crystal; symmetry; system; functional; result
Ga3SiCN3; Pm; -; HSE; calculated least direct gap 3.87 eV
Al2SrSe4; Cccm; -; r²SCAN; formation energy -1.48 eV/atom
Ti7MoC16O48; P-1; -; HSE; calculated band gap 1.92 eV
BaLiSb; P63/mmc; -; G0W0@r2SCAN (with r2SCAN's spin-orbit coupling added); "calculated least direct gap by G0W0 with spin-orbit coupling 1.65 eV; calculated excess of the least direct gap over the band gap by G0W0 with spin-orbit coupling 0.20 eV"
Bi5Sn2In5(20-1); C2/m; -; RPBE; surface energy 0.17 J/m2
Ag2CuSbS4; I-42m; -; r2SCAN+rVV10; formation energy -0.19 eV/atom
Ti2In2O7; Fd-3m; -; an optimally tuned hybrid (PBE-based, with a spin-orbit correction); calculated excess of the least direct gap over the band gap, by the optimally tuned hybrid 0.20 eV
Bi2Ge3O9; P63/m; -; r²SCAN; "shear modulus 35 GPa; Young's modulus 85 GPa"
Na3Sr2TaO6; Fddd; -; r²SCAN; formation energy -2.65 eV/atom
AlInCdO4; Cmcm; gap: HSE06, wavelength: 589, thickness: 500; r²SCAN; calculated Kane energy of the transition across the least direct gap 0.00 eV
ordered ZnSe0.75S0.25; R3m; F in an interstitial position (F(i)); the study of a defect (r2SCAN, against HSE06's band edges); "defect's formation energy in mid-gap, under the growth that favours it 0.76 eV; interstitial's formation energy in mid-gap, from its element -2.28 eV"
SnZr3; Pm-3m; -; r²SCAN; "shear modulus 41 GPa; Young's modulus 109 GPa"